Simulation summary

pyrite-type PdSe2, point defect I_Se, 1 in 16 by PET-OMAD-S (machine-learned potential) → substitutional energy 0.6 eV
YNbSe4 (space group P2/m), W substituting for Nb, 1 in 4 by r2SCAN meta-GGA (remark: doubtful: it includes the strain energy of another functional's geometry) → substitutional energy 2.2 eV
hexagonal TaCuS2 (space group P6_3mc, no. 186), point defect Hf_Ta, 1 in 8 by revPBE (remark: doubtful: it includes the strain energy of another functional's geometry) → substitutional energy -1.1 eV
cubic LuCu5 (space group F-43m, no. 216), point defect Pt_Cu (6-fold site), 1 in 20 by PET-OMAD-S (machine-learned potential) → substitutional energy -1.2 eV
trigonal SnPtS2Se2 (space group P3m1, no. 156), point defect Te_S (next to 3 Pt), 1 in 8 by PBE+D3(BJ) → substitutional energy 0.1 eV
trigonal SnSSe (space group P3m1, no. 156), point defect Sb_Se, under -1.2% of biaxial strain in the (0001) plane, 1 in 9 by DFT-LDA (remark: doubtful: it includes the strain energy of another functional's geometry) → substitutional energy 1.6 eV
monoclinic SnGeSe4 (space group P2/m, no. 10), point defect Sb_Se (next to 2 Ge and 1 Sn), 1 in 16 by r2SCAN meta-GGA (remark: doubtful: it includes the strain energy of another functional's geometry) → substitutional energy 1.0 eV
orthorhombic HfTiN (space group Cmmm, no. 65), point defect Nb_Hf, 1 in 8 by WC (remark: doubtful: it includes the strain energy of another functional's geometry) → substitutional energy 0.6 eV
monoclinic In2AlGaAs3Sb (space group Pm, no. 6), point defect Hg_Al, 1 in 4 by BLYP (remark: doubtful: it includes the strain energy of another functional's geometry) → substitutional energy 1.5 eV
trigonal W2C (space group P-31m, no. 162), point defect N_C (site 1 of 2), 1 in 9 by SCAN (remark: doubtful: it includes the strain energy of another functional's geometry) → substitutional energy -0.3 eV
orthorhombic GaAlAsSb (space group Pmm2, no. 25), point defect Pb_Ga, 1 in 8 by LAK (remark: doubtful: it includes the strain energy of another functional's geometry) → substitutional energy 1.5 eV
LaCu2InO4 (space group P-1), Hg substituting for In, 1 in 4 by AM05 (remark: doubtful: it includes the strain energy of another functional's geometry) → substitutional energy 2.8 eV
orthorhombic HfZr3O8 (space group Amm2, no. 38), point defect Y_Zr (site 2 of 2), 1 in 6 by DFT (PBEsol) → substitutional energy 2.2 eV
fcc La, point defect Cd_La, 1 in 27 by WC (remark: doubtful: it includes the strain energy of another functional's geometry) → substitutional energy -0.5 eV
monoclinic TiTaAl2 (space group C2/m, no. 12), point defect Zn_Al (next to 4 Al, 5 Ta and 3 Ti), 1 in 18 by optB88-vdW (remark: doubtful: it includes the strain energy of another functional's geometry) → substitutional energy 0.6 eV
half-Heusler LiInSn (space group F-43m), Pb substituting for In, 1 in 8 by DFT (PBE) → substitutional energy 0.6 eV
orthorhombic Ir7Pt (space group Cmmm, no. 65), point defect Pd_Pt, 1 in 4 by DFT (PBEsol) → substitutional energy 0.1 eV
rhombohedral InAlS3 (space group R-3, no. 148), point defect Si_Al, 1 in 6 by PET-OMat-S (machine-learned potential) → substitutional energy 2.0 eV
tetragonal CsTlClBr (space group P4mm, no. 99), point defect Cd_Tl, 1 in 8 by DFT-LDA (remark: doubtful) → substitutional energy 1.4 eV
half-Heusler MgCuBi (space group F-43m), Te substituting for Bi, 1 in 8 by DFT (PBEsol) (remark: doubtful) → substitutional energy -0.1 eV
RuO2 (space group Pa-3), Cl substituting for O, 1 in 16 by DFT-LDA (remark: doubtful: it includes the strain energy of another functional's geometry) → substitutional energy 3.1 eV
trigonal InGa3Se4 (space group P3m1, no. 156), point defect Bi_Se (site 3 of 4), 1 in 16 by PET-OMat-S (machine-learned potential) (remark: doubtful: it includes the strain energy of another functional's geometry) → substitutional energy 1.9 eV
trigonal TlIn3N4 (space group P3m1, no. 156), point defect Hg_In (site 2 of 3), 1 in 12 by DFT (PBEsol) → substitutional energy 3.2 eV
trigonal Li6CdTl5 (space group P3m1, no. 156), point defect Sn_Tl (site 5 of 5), 1 in 15 by DFT (PBE) (remark: doubtful: it includes the strain energy of another functional's geometry) → substitutional energy -0.3 eV